Calculated properties

compound & symmetry & method & reflectance (λ = 450 nm) [%] & reflectance (λ = 550 nm) [%] & reflectance (λ = 633 nm) [%] & reflectance (λ = 650 nm) [%] \\
\hline
KPd2Bi2 & C2/m & r2SCAN+rVV10 & 44 & 49 & 48 & 48 \\
Ta$_{3}$RuB$_{7}$ & Cmcm & DFT-r2SCAN & 56 & 63 & 64 & 64 \\
La$_{3}$Pt$_{2}$Ga$_{4}$ & C2/m & DFT-r2SCAN & 50 & 54 & 56 & 57 \\
TiTaSe$_{4}$ & P2/m & r2SCAN+rVV10 & 21 & 29 & 45 & 46 \\
Zr$_{2}$Cu$_{2}$Sn & P4/mbm & DFT-r2SCAN & 50 & 49 & 51 & 52 \\
Ca$_{4}$YIn$_{5}$ & P4/mmm & DFT-r2SCAN & 59 & 62 & 60 & 59 \\
half-Heusler ErPtBi & - & DFT-r2SCAN & 53 & 48 & 48 & 48 \\
Zr$_{2}$CuGe$_{4}$ & Cmcm & DFT-r2SCAN & 51 & 56 & 57 & 57 \\
NdTl & Pm$\bar{3}$m & DFT-r2SCAN & 62 & 63 & 62 & 62 \\
BaMg$_{6}$Ga$_{4}$ & P$\bar{6}$m2 & DFT-r2SCAN & 69 & 68 & 66 & 65 \\
PtAuSb & C2/m & DFT-r2SCAN & 60 & 66 & 68 & 68 \\
La4ZnGaN & Cmcm & DFT-r2SCAN & 52 & 53 & 53 & 53 \\
MnRhIr$_{2}$ & P4/mmm & DFT-r2SCAN & 70 & 68 & 71 & 72 \\
Sc$_{4}$Rh$_{3}$Ga & P4/mmm & DFT-r2SCAN & 39 & 45 & 52 & 53 \\
Mg$_{4}$Pd$_{2}$PtAu & R$\bar{3}$m & DFT-r2SCAN & 62 & 62 & 75 & 77 \\
Pr$_{2}$Bi & I4/mmm & r2SCAN+rVV10 & 41 & 44 & 40 & 39 \\